{"formula": "tetragonal RbCdCl2Br", "sg": "P4/mmm, tetragonal", "case": "uniaxially strained by +2% along [001]", "xc": "r2SCAN", "electron effective mass m* [m_e]": 0.24}
{"formula": "orthorhombic zinc germanium arsenide", "sg": "Ama2, orthorhombic", "xc": "HSE06", "remark": "doubtful: it includes the strain energy of another functional's geometry", "ΔE relative to the I-42d configuration [meV per atom]": 44.01}
{"formula": "orthorhombic WMn2B4 (tungsten manganese boride)", "sg": "Immm, orthorhombic", "xc": "r2SCAN", "remark": "doubtful", "cell volume per atom [A^3/atom]": 9}
{"formula": "trigonal intermetallic Rh5Ni", "sg": "P-3m1, trigonal", "xc": "PBEsol+SOC", "magnetic moment per atom [μ_B/atom]": 0.1}
{"formula": "tetragonal Zr2PtNi3Si4 (zirconium platinum nickel silicide)", "sg": "P-4m2, tetragonal", "xc": "HSE06", "cell volume per atom [A^3/atom]": 14}
{"formula": "Ag2Sb2MnS6", "sg": "C2/m", "xc": "r2SCAN", "cell parameter a [Å]": 6.542, "lattice parameter b [Å]": 11.25, "unit-cell edge length c [Å]": 6.721, "mass density [g/cm3]": 5.057, "mean nearest-neighbor separation [Å]": 2.598, "β (conventional cell) [degrees]": 110.2}
{"formula": "orthorhombic LaMn2SiN", "sg": "Cmcm, orthorhombic", "case": "+1.5% strain along the [100] axis, no transverse cell relaxation", "xc": "HSE06", "magnetic moment per atom [μ_B/atom]": 0.0}
{"formula": "monoclinic Mn2CAs2O2", "sg": "C2/m, monoclinic", "xc": "rev-vdW-DF2", "calculated E_gap [eV]": 0.0}
{"formula": "tetragonal CsTl2NbS4 (cesium thallium niobium sulfide)", "sg": "I-42m, tetragonal", "xc": "r2SCAN", "formation energy per atom [eV atom⁻¹]": -1.0}
{"formula": "Hf3MoC4", "sg": "I4/mmm", "xc": "PBEsol", "density of states within about 0.2 eV of the Fermi energy [states/eV per atom]": 0.346, "shear modulus (VRH average) [GPa]": 198.9, "modulus of elasticity (Hill average) [GPa]": 480.4, "c11 [GPa]": 601.1, "c12 [GPa]": 113.0, "c13 [GPa]": 114.1}
{"formula": "Cu3BiSe4", "sg": "C2/m", "xc": "PET-OMAD-S (machine-learned potential)", "remark": "without LO-TO splitting", "highest Γ-point phonon frequency [cm⁻¹]": 243}
{"formula": "tetragonal Ba2HfGeO6", "sg": "P4/mmm, tetragonal", "case": "uniaxially strained by -1% along [100]", "xc": "PBEsol", "unit-cell edge length c [Å]": 7.925, "mass density [g/cm3]": 7.885, "mean nearest-neighbor separation [Å]": 2.126, "distance from oxygen to the closest atom in its first coordination shell [Å]": 1.860, "longest O bond length in the first coordination shell [Å]": 2.045, "strain averaged over the two transverse directions [%]": 0.233}